Simulation summary

ZnMn2SnO6 (space group #146), magnetic ordering: ferromagnetic by PBEsol → shear modulus (Hill average) 48.47 GPa, Young's modulus (Hill average) 133.2 GPa, elastic constant C11 288.9 GPa, elastic constant C12 174.1 GPa, elastic constant C13 118.1 GPa, elastic constant C33 227.7 GPa
In2Ga5Bi7 (space group #160) by MACE-MPA-0 (machine-learned potential) → shear modulus (Hill average) 12.90 GPa, Young's modulus (Hill average) 34.72 GPa, elastic constant C11 58.49 GPa, elastic constant C12 27.43 GPa, elastic constant C13 25.89 GPa, elastic constant C33 62.58 GPa
C4H6Se4 (space group #14), same cell size and shape as C4H6S4 by rVV10 → shear modulus (Hill average) 7.43 GPa, Young's modulus (Hill average) 20.59 GPa, Poisson's ratio (Hill average) 0.385
Mn3CdGe2 (space group #191) by PBEsol → shear modulus (Hill average) 61.93 GPa, Young's modulus (Hill average) 156.1 GPa, elastic constant C11 171.6 GPa, elastic constant C12 42.08 GPa, elastic constant C13 91.33 GPa, elastic constant C33 215.2 GPa